Task: estimate the LDA+SOC result for SrPt2As2 (P21/c).
Answer: calculated bandgap 0.00 eV
As measured, SrPt2As2 (incommensurate orthorhombic variant of CaBe2Ge2 type) has a band gap of 0 eV (a metal, no gap).

Task: estimate the r2SCAN+D3(BJ) result for a boron-on-nitrogen substitution (next to 2 Ti and 4 Zr) in HfZr4TiN6 (Pm, monoclinic) (site fraction 1/12).
Answer: ΔE_sub 2.33 eV